Computed values

HfO2 [Pca21], vacancy of O, on the O site with 4 Hf neighbours at a mean 2.18 Å, net spin 0 μB at charge 0 and 1 μB at charge -1
functional: HISS
remark: such values missed their lab check
relaxation energy (charge 0, from the geometry of charge -1): 0.94 eV
Huang Rhys factor (charge 0, from the geometry of charge -1): 27
effective phonon energy (charge 0, along the 0/-1 configuration coordinate): 27 meV
relaxation energy (charge -1, from the geometry of charge 0): 0.84 eV
Huang Rhys factor (charge -1, from the geometry of charge 0): 24
effective phonon energy (charge -1, along the 0/-1 configuration coordinate): 26 meV